## YSc2GaN4 (No. 160)
DFT (PBEsol) results
elastic modulus C13: 100.0 GPa
elastic modulus C33: 395.5 GPa
elastic modulus C44: 93.22 GPa
Poisson's ratio from the Hill-averaged bulk and shear moduli: 0.282
longitudinal sound velocity vl (polycrystalline): 7.809 km s⁻¹
transverse sound velocity vt of the polycrystalline aggregate: 4.305 km s⁻¹

## BaZrWO6 (No. 149)
DFT (PBEsol) results
elastic modulus C13: 50.40 GPa
elastic modulus C33: 89.09 GPa
elastic modulus C44: 30.42 GPa
Poisson's ratio from the Hill-averaged bulk and shear moduli: 0.328
longitudinal sound velocity vl (polycrystalline): 4.797 km s⁻¹
transverse sound velocity vt of the polycrystalline aggregate: 2.428 km s⁻¹

## ZnTl2SiP4 (No. 121)
DFT (PBEsol) results
elastic modulus C13: 55.20 GPa
elastic modulus C33: 100.3 GPa
elastic modulus C44: 48.14 GPa
Poisson's ratio from the Hill-averaged bulk and shear moduli: 0.282
longitudinal sound velocity vl (polycrystalline): 4.525 km s⁻¹
transverse sound velocity vt of the polycrystalline aggregate: 2.494 km s⁻¹

## ScPt2In (No. 123)
SOGGA results
elastic modulus C13: 122.5 GPa
elastic modulus C33: 265.5 GPa
elastic modulus C44: 66.17 GPa
Poisson's ratio from the Hill-averaged bulk and shear moduli: 0.358

## Ta3In (No. 123)
DFT (PBEsol) results
elastic modulus C13: 126.6 GPa
elastic modulus C33: 216.8 GPa
elastic modulus C44: 103.5 GPa
Drude plasma energy ħω_p averaged over directions: 3.767 eV
free-carrier plasma energy in the c direction: 3.019 eV
ρ0λ averaged over transport directions: 17.09 10⁻¹⁶ Ω m²

## BeZn4S4Se (No. 160)
DFT (PBEsol) results
elastic modulus C13: 46.07 GPa
elastic modulus C33: 157.2 GPa
elastic modulus C44: 30.03 GPa
Poisson's ratio from the Hill-averaged bulk and shear moduli: 0.304
longitudinal sound velocity vl (polycrystalline): 5.441 km s⁻¹
transverse sound velocity vt of the polycrystalline aggregate: 2.888 km s⁻¹

## CdPb3Se3Te (No. 160)
DFT (LDA) results
elastic modulus C13: 17.40 GPa
elastic modulus C33: 23.49 GPa
elastic modulus C44: 13.43 GPa
Poisson's ratio from the Hill-averaged bulk and shear moduli: 0.353
longitudinal sound velocity vl (polycrystalline): 2.369 km s⁻¹
transverse sound velocity vt of the polycrystalline aggregate: 1.128 km s⁻¹

## ScTiPtGa (No. 99)
DFT (PBEsol) results
elastic modulus C13: 112.6 GPa
elastic modulus C33: 204.0 GPa
elastic modulus C44: 86.17 GPa
Drude plasma energy ħω_p averaged over directions: 3.622 eV
in-plane Drude plasma frequency: 3.044 eV
free-carrier plasma energy in the c direction: 4.563 eV

## TiIr2In (No. 123)
DFT (PBEsol) results
elastic modulus C13: 180.8 GPa
elastic modulus C33: 348.8 GPa
elastic modulus C44: 95.09 GPa
Drude plasma energy ħω_p averaged over directions: 4.087 eV
in-plane Drude plasma frequency: 2.058 eV
free-carrier plasma energy in the c direction: 6.452 eV

## FeIrSi2 (P4/mmm)
DFT (PBEsol) results
elastic modulus C13: 215.9 GPa
elastic modulus C33: 370.0 GPa
elastic modulus C44: 83.24 GPa
Poisson's ratio from the Hill-averaged bulk and shear moduli: 0.340
longitudinal sound velocity vl (polycrystalline): 6.000 km s⁻¹
transverse sound velocity vt of the polycrystalline aggregate: 2.955 km s⁻¹

## AgSn3 (No. 123)
hybrid DFT (HSE06) results
elastic modulus C13: 55.89 GPa
elastic modulus C33: 62.60 GPa
elastic modulus C44: 6.93 GPa
Poisson's ratio from the Hill-averaged bulk and shear moduli: 0.461
longitudinal sound velocity vl (polycrystalline): 2.894 km s⁻¹
transverse sound velocity vt of the polycrystalline aggregate: 0.775 km s⁻¹

## Ca2HgI4 (No. 166)
rVV10 results
elastic modulus C13: 8.83 GPa
elastic modulus C33: 19.64 GPa
elastic modulus C44: 6.60 GPa
Poisson's ratio from the Hill-averaged bulk and shear moduli: 0.277

## AgInSnS4 (No. 82)
DFT (PBEsol) results
elastic modulus C13: 23.80 GPa
elastic modulus C33: 44.52 GPa
elastic modulus C44: 21.96 GPa
Poisson's ratio from the Hill-averaged bulk and shear moduli: 0.270
longitudinal sound velocity vl (polycrystalline): 3.302 km s⁻¹
transverse sound velocity vt of the polycrystalline aggregate: 1.853 km s⁻¹

## ordered Cs1.5Rb0.5S (No. 115)
DFT (PBEsol) results
elastic modulus C13: 9.92 GPa
elastic modulus C33: 28.59 GPa
elastic modulus C44: 5.10 GPa
Poisson's ratio from the Hill-averaged bulk and shear moduli: 0.321
longitudinal sound velocity vl (polycrystalline): 2.616 km s⁻¹
transverse sound velocity vt of the polycrystalline aggregate: 1.342 km s⁻¹

## K2RuO2F (No. 164)
DFT (PBEsol) results
elastic modulus C13: 53.38 GPa
elastic modulus C33: 148.7 GPa
elastic modulus C44: 47.96 GPa
largest local magnetic moment (spin contribution): 0.400 μ_B
Poisson's ratio from the Hill-averaged bulk and shear moduli: 0.291
longitudinal sound velocity vl (polycrystalline): 5.790 km s⁻¹

## YTlGeBr6 (No. 149)
DFT (LDA) results
elastic modulus C13: 16.63 GPa
elastic modulus C33: 23.98 GPa
elastic modulus C44: 7.98 GPa
Poisson's ratio from the Hill-averaged bulk and shear moduli: 0.376
longitudinal sound velocity vl (polycrystalline): 2.561 km s⁻¹
transverse sound velocity vt of the polycrystalline aggregate: 1.141 km s⁻¹